Calculated properties

Within G0W0@ωB97X-D3(BJ)//ωB97X-D3(BJ), gaseous SeMe(vinyl) (name: methyl(vinyl)selenium) (remark: not checked against measurements) is found to have a binding energy of occupied level 9, counted from the highest, with levels of like energy grouped of 21.0 eV, a binding energy of occupied level 10, counted from the highest, with levels of like energy grouped of 23.6 eV and a binding energy of occupied level 11, counted from the highest, with levels of like energy grouped of 25.0 eV.